DFT results

* bare NiSi (010) substrate (Pnma axes, b < a, c), surface Ni atom (bonded to 4 Si, and to N of the adsorbate; 0.4 Å above the adsorbate-free surface's top heavy atom) beside reacted N2O (split into N2 (on Ni) and O (on Si)), areal coverage of 0.89 per square nanometer: PBEsol ΔSCF on r2SCAN+rVV10 geometries (remark: its lab check passed, but had no case like this; the thin slab distorts; the surface is metastable, as it has a lower form; other products may be lower) Ni 2p3/2 relative binding energy (substrate line set to zero) -0.58 eV